DFT results

We ran DFT-PBEsol on CaAu2AlS4 [I-42m, No. 121] and found that its heat of formation is -0.83 eV atom⁻¹.

We ran DFT-PBEsol on famatinite-type In3GaAs4 and found that its heat of formation is -0.22 eV atom⁻¹.

When Cd5S4Se [I-4, No. 82] is calculated with PET-OMAD-S (machine-learned potential), the heat of formation is -0.62 eV atom⁻¹.

We ran DFT-r2SCAN on BaZnO2 [P3_121, No. 152] and found that its heat of formation is -2.26 eV atom⁻¹.

When LiYPdSn [F-43m, No. 216] is calculated with DFT (LDA), the heat of formation is -0.89 eV atom⁻¹.

When TiMo3 [Immm, No. 71] is calculated with DFT (LDA), the heat of formation is -0.17 eV atom⁻¹.

We ran TPSS on SrCa3Rh6Mg2 [R3m, No. 160] (remark: doubtful: it includes the strain energy of another functional's geometry) and found that its heat of formation is -0.29 eV atom⁻¹.

When Mo2Sn3Sb [Fmm2, No. 42] is calculated with SOGGA11, the heat of formation is -0.13 eV atom⁻¹.

When Ti2N2O [I4/mmm] is calculated with OFR2, the heat of formation is -2.15 eV atom⁻¹.

When CSi2 [C2/m, No. 12] is calculated with DFT-PBEsol, the heat of formation is 0.21 eV atom⁻¹.

When Li2ZnCl2Br2 [Cmmm, No. 65] is calculated with PET-MAD-S 1.6 (machine-learned potential), the heat of formation is -1.65 eV atom⁻¹.

We ran DFT-r2SCAN on SiO2 [I-4] and found that its heat of formation is -3.01 eV atom⁻¹. In the lab, SiO2 (quartz, P3121) shows a formation enthalpy of -209.9 kcal/mol (298 K).